Simulation summary

With r2SCAN on a learned potential's paths, we obtain for Ti migration by the interstitial mechanism in Ti3Al (P63/mmc) (path: the easiest) a migration barrier of 1.26 eV.

With r2SCAN with HSE06 band edges, we obtain for Li vacancy in Li4P2S6 (P-3m1) (site 6h at 0.33 0 0.5) (remark: further charges may be stable) an emission width at 300 K (electron capture at charge 0) of 0.43 eV.